{"compound": "In₃GaAl₆As₆Sb₄", "space_group": "No. 5", "method": "hybrid DFT (HSE06)", "energy of mixing ΔE_mix (reference states: Ga₂Al₃As₃Sb₂ and In₂Al₃As₃Sb₂, both in space group I4̄m2) [meV/atom]": 0.624}
{"compound": "HfRuCoAl", "space_group": "Imm2", "method": "DFT-PBEsol", "volume per atom [Å3/atom]": 14.1}
{"compound": "SrGe2As2", "space_group": "R-3m", "system": "sheet, 2 layers", "method": "r2SCAN+rVV10", "cleaving energy [J/m2]": 0.83}
{"compound": "MgZr₂N₃(001) surface", "space_group": "No. 62", "system": "9.5 Å film", "method": "DFT-PBEsol", "WF [eV]": 2.79}
{"compound": "Hf₂TiRh₂NiAl₃", "space_group": "No. 38", "method": "rev-vdW-DF2", "density of states N(E) averaged over approximately EF ± 0.4 eV [states/eV per atom]": 0.535}
{"compound": "Co₂Pt₆Ni(010) surface", "space_group": "No. 69", "system": "5.6 Å film", "method": "DFT (r2SCAN)", "WF [eV]": 5.27}
{"compound": "Sr₃Au₄Al₂", "space_group": "No. 12", "method": "DFT (LDA)", "remark": "doubtful: it includes the strain energy of another functional's geometry", "formation energy [eV atom⁻¹]": -0.68}
{"compound": "LaY₄Al₂", "space_group": "No. 166", "method": "PET-OMat-S (machine-learned potential)", "volume per atom [Å3/atom]": 28.2}
{"compound": "Ba₂Y₂O₅(010) surface", "space_group": "No. 12", "system": "4.3 Å film", "method": "DFT-PBEsol", "ionization potential [eV]": 3.69}
{"compound": "Nb₄Mo₈Ir₃Rh", "space_group": "No. 8", "method": "PET-MAD-S 1.6 (machine-learned potential)", "VRH shear modulus G [GPa]": 82.41, "modulus of elasticity (Hill average) [GPa]": 216.8, "maximum zone-centre vibrational frequency of the computational cell [cm^-1]": 248.1, "energy of mixing ΔE_mix (reference states: NbMo₂Ir and NbMo₂Rh, both in space group Ama2) [meV/atom]": -0.954, "ν_VRH": 0.315, "longitudinal acoustic velocity (polycrystalline average) [km s⁻¹]": 5.067}
{"compound": "KLiZnTe₂(100) surface", "space_group": "No. 12", "system": "6.0 Å film", "method": "DFT (LDA)", "remark": "doubtful: it includes the strain energy of another functional's geometry", "surface energy γ [J/m2]": 0.39}
{"compound": "TiAu₃Zn₂", "space_group": "No. 123", "system": "Mg(Zn) defect, 1 in 8", "method": "DFT (LDA)", "remark": "doubtful", "net μ_spin per cell [μB]": 2.553}
{"compound": "HgZnTe₂(110) surface", "space_group": "No. 122", "system": "8.9 Å film", "method": "DFT (LDA)", "CBM depth below vacuum [eV]": 4.03}
{"compound": "La₂Au₄Ga₃Sb", "space_group": "No. 115", "system": "neutral Gaᵢ defect, 30-atom cell, from the pure elements", "method": "hybrid DFT (HSE06)", "remark": "doubtful: it includes the strain energy of another functional's geometry", "formation enthalpy [eV]": 1.73}
{"compound": "Ti2Pd2Ag", "space_group": "P4/mbm", "method": "EAM (force field)", "remark": "without LO-TO splitting", "highest phonon wavenumber at q = 0 (without LO–TO splitting) [cm^-1]": 294}
{"compound": "FrRbMnF5", "space_group": "Pmmm", "system": "Fe substituting for Mn, 1 in 4", "method": "hybrid DFT (HSE06)", "lattice parameter along the a axis [Å]": 4.183, "b [Å]": 6.139, "c-axis lattice parameter [Å]": 6.731, "mean distance between the dopant and its 4 nearest neighbours [Å]": 1.925, "relative variation of the volume per atom [%]": 0.336}
{"compound": "Ca₃MnN₄", "space_group": "No. 31", "system": "Sc(Ca) defect (site 1 of 2), 1 in 12", "method": "DFT (r2SCAN)", "density of states N(E) averaged over approximately EF ± 0.4 eV [states/eV per atom]": 0.262, "spin polarization around the Fermi energy [%]": 99.97, "net μ_spin per cell [μB]": 5, "largest local spin magnetic moment μ_spin [μB]": 1.442}
{"compound": "LaFeAl₂O₆", "space_group": "No. 146", "system": "neutral v(Al) defect (site 1 of 2), 40-atom cell", "method": "DFT (r2SCAN)", "remark": "not the ground state", "net μ_spin per cell [μB]": 17, "largest local spin magnetic moment μ_spin [μB]": 3.746}
{"compound": "MoAl₅", "space_group": "No. 182", "system": "Ir(Al) defect (site 2 of 3), 1 in 40", "method": "DFT (LDA)", "density of states N(E) averaged over approximately EF ± 0.4 eV [states/eV per atom]": 0.289}
{"compound": "W₂Mo₃S₂Se₈", "space_group": "No. 8", "system": "nanosheet, 1 layer", "method": "HSE12s", "ionization potential [eV]": 5.73}
{"compound": "4H-SiC", "space_group": "P63mc", "experiment": "band gap = 3.2 eV (4H, 300 K)", "method": "DFT (LDA)", "calculated widest band gap in the vicinity of the Fermi level [eV]": 2.173, "calculated highest occupied to lowest unoccupied eigenvalue gap [eV]": 2.173}
{"compound": "TiMo₂TaS₈", "space_group": "No. 187", "system": "neutral Ta(Mo) defect, 36-atom cell", "method": "vdW-DF2", "density of states N(E) averaged over approximately EF ± 0.4 eV [states/eV per atom]": 0.435}
{"compound": "PdAuAl₄(101) surface", "space_group": "No. 123", "system": "13.7 Å film", "method": "DFT (LDA)", "WF [eV]": 4.52}
{"compound": "Ga2AlBAs4", "space_group": "R3m", "system": "(11-20) surface, 3.9 Å film", "method": "hybrid DFT (HSE06)", "surface energy γ [J/m2]": 0.44}